DFT results

Ba<sub>2</sub>PbAs<sub>2</sub>O<sub>8</sub> in R-3m by DFT (PBEsol) -> formation enthalpy -2.02 eV/atom
GaHf<sub>4</sub>Si in P4/mcc by RPBE (remark: −2.40 eV and −2.83 eV on other faces) -> N adsorption energy (RPBE) -2.68 eV
NbSi in Pnma by r2SCAN meta-GGA -> calculated density 6.54 g/cm3, atomization energy per atom 6.14 eV/atom, total DOS at the Fermi energy 0.538 per eV per atom
Ca<sub>4</sub>LuO<sub>10</sub>B<sub>3</sub> in Cm by r2SCAN, of the electrons alone, at long wavelengths -> refractive index anisotropy (Δn) 0.037, index of refraction 1.743
NbAl<sub>31</sub>O<sub>48</sub> in R3 by r2SCAN meta-GGA -> calculated density 4.08 g/cm3, formation energy with respect to competing phases 38 meV atom⁻¹, atomization energy per atom 6.42 eV/atom
Pt<sub>2</sub>AgSe<sub>4</sub> in P2/m by r2SCAN+rVV10 -> cell volume per atom 22.0 Å^3/atom
DyRhGa5 in P4/mmm, (112) surface by r2SCAN meta-GGA (remark: on (112), with the saddle 0.10 eV below the gas) -> r²SCAN barrier height E<sub>b</sub> for dissociative chemisorption of gaseous H<sub>2</sub>O 0.00 eV
Pd<sub>32</sub>RhFe<sub>31</sub> in I4/mmm by r2SCAN meta-GGA -> calculated density 9.89 g/cm3, formation energy with respect to competing phases 18 meV atom⁻¹, atomization energy per atom 4.51 eV/atom, total DOS at the Fermi energy 0.63 per eV per atom